Calculated properties

Al12Si (space group Im-3, cubic) by DFT (r2SCAN) → Im ε_inter at ħω = 3 eV 6.3, Im ε_inter at ħω = 5 eV 1.4